Computed values

CoI* → Co* + I* on CoSi(100) (Co/Si termination) | rev-vdW-DF2 | stretched Co-I bond length in the TS geometry (bond breaking) 4.50 Å | abs(ν_imag) at the TS, rigid slab 26 cm^-1 | total net Bader charge of the adsorbed species in the TS geometry -0.55 e | zero-point energy correction to the forward activation energy -0.01 eV